Simulation summary

α-cristobalite SiO2(101) with 4.9 single silanols per nm², band of the umbrella of CH3 bonded to Si (3 modes per cell) at the reacting site before the step O-SiMe3* + AlCl3 → O-AlCl2* + SiMe3Cl (earlier: SiMe3(NMe2) binds at O-H and loses NMe2 as HNMe2), 1.6 nm² cell by DFT (PBEsol) (remark: such values missed their lab check in r2SCAN+rVV10) → harmonic wavenumber (intensity-weighted mean) 1216 cm-1